Computed values

formula, symmetry, system, theory, remark, ΔEf [eV]
ordered Hf0.25Zr0.75O2, "I-42m, no. 121", "V(O)[0] defect (next to 1 Hf and 1 Zr), 24-atom cell, from the pure elements", DFT (PBE), -, 5.79
ordered InP0.5As0.5, "P-4m2, no. 115", "In(P)[0] defect, 32-atom cell, from the pure elements", PBE+D3, doubtful: it includes the strain energy of another functional's geometry, 2.13
SnGe2SiO8, "Cmm2, no. 35", "Sn(Ge)[0] defect (site 1 of 2), 24-atom cell, from the pure elements", DFT (PBEsol), doubtful: it includes the strain energy of another functional's geometry, 0.28
TiAl2, "Cmcm, no. 63", "V(Ti)[0] defect, 36-atom cell, Ti-rich", DFT (PBEsol), -, 2.19
TiNiSi4, "R-3m, no. 166", "Si(Ti)[0] defect, 24-atom cell, from the pure elements", PET-OMAD-S (machine-learned potential), -, 3.18
SnSiC2, P3m1, "neutral C-on-Si antisite (site 1 of 3), 36-atom cell, from the pure elements", DFT (PBE), -, 4.79
Si3C, "P3m1, no. 156", "H(i)[0] defect, 36-atom cell, Si-rich", r2SCAN meta-GGA, doubtful: it includes the strain energy of another functional's geometry, 0.48
In2Ga3N5, C2, "neutral N vacancy (site 2 of 3), 30-atom cell, from the pure elements", MACE-MPA-0 (machine-learned potential), -, 2.00
ScZnInO4, "R3m, no. 160", "O(i)[0] defect, 28-atom cell, from the pure elements", optB88-vdW, doubtful: it includes the strain energy of another functional's geometry, 0.77
ordered Sc0.5Al0.5N, "P4/mmm, no. 123", "V(Al)[0] defect, 32-atom cell, from the pure elements", DFT (PBEsol), -, 6.45
PtZnGa2Al2, "R3m, no. 160", "Pt(Ga)[0] defect (4-fold site), 24-atom cell, from the pure elements", DFT (PBE), doubtful: it includes the strain energy of another functional's geometry, -0.74
Nb2CAs MAX phase, -, "V(As)[0] defect, 32-atom cell, from the pure elements", r2SCAN meta-GGA, -, 2.54
ScTaInC, "P6_3mc, no. 186", "Sc(Ta)[0] defect, under +0.8% of biaxial strain in the (0001) plane, 32-atom cell, from the pure elements", DFT (PBEsol), -, -0.11
brizziite (NaSbO3), -, "V(Sb)[0] defect, 40-atom cell, from the pure elements", DFT-LDA, doubtful: it includes the strain energy of another functional's geometry, 12.95
Ta2VC3, "P-3m1, no. 164", "v(V)[0] defect, 24-atom cell, from the pure elements", SevenNet-l3i5 (machine-learned potential), -, 4.72
Si2GeO6, "C2, no. 5", "Si(Ge)[0] defect, 36-atom cell, from the pure elements", DFT (PBE), doubtful, -3.62
Si7C, P-43m, "neutral H interstitial, 32-atom cell, Si-rich", SCAN, doubtful: it includes the strain energy of another functional's geometry, 0.41
HfTaC2, "R-3m, no. 166", "Ta(Hf)[0] defect, 28-atom cell, from the pure elements", MACE-MPA-0 (machine-learned potential), -, 0.90
MgV2O6, "C2/m, no. 12", "Mg(V)[0] defect, 27-atom cell, from the pure elements", DFT (PBE), -, 6.90
NbMoSe2S2, "P3m1, no. 156", "Se(Mo)[0] defect, 24-atom cell, from the pure elements", DFT (PBE), doubtful: it includes the strain energy of another functional's geometry, 5.42
InScO3, "R32, no. 155", "Sc(In)[0] defect, 40-atom cell, from the pure elements", MACE-MPA-0+D3(BJ) (machine-learned potential), -, -4.95
low cristobalite (SiO2), -, "V(Si)[0] defect, 24-atom cell, Si-rich", DFT (PBE), doubtful, 15.38
Co4Al3Fe, "Im-3m, no. 229", "Co(Al)[0] defect, 32-atom cell, from the pure elements", DFT (PBE), -, 1.67
PbSnO2, "P4mm, no. 99", "Sn(Pb)[0] defect, 32-atom cell, from the pure elements", rev-vdW-DF2, -, -0.39
Sn4S5Se3, R3m, "neutral Se-on-S antisite (site 1 of 3), 24-atom cell, from the pure elements", PET-OMAD-S (machine-learned potential), -, 0.15
GaAlN2, Pmc21, "neutral Al vacancy, 32-atom cell, from the pure elements", DFT (PBEsol), -, 9.42
ordered MnTe0.5Se0.5, "R-3m, no. 166", "Se(Mn)[0] defect, 28-atom cell, from the pure elements", DFT (PBEsol), doubtful, 0.36
WIrO6, "P4/mmm, no. 123", "V(O)[0] defect (next to 2 Ir), 32-atom cell, from the pure elements", DFT (PBEsol), doubtful: it includes the strain energy of another functional's geometry, 2.88
K2TaNbO6, "Fm-3m, no. 225", "V(K)[0] defect, 40-atom cell, from the pure elements", AM05, doubtful: it includes the strain energy of another functional's geometry, 4.13
ordered Ta0.5Nb0.5C, "R-3m, no. 166", "H(i)[0] defect, 28-atom cell, from the pure elements", r2SCAN+SOC, -, 1.81
Co3NiFe4, "Im-3m, no. 229", "V(Ni)[0] defect, 32-atom cell, from the pure elements", DFT (PBE), -, 1.06
Ga5AlAs6, P3m1, "neutral As vacancy (site 2 of 6), 36-atom cell, from the pure elements", DFT (PBEsol), doubtful, 3.07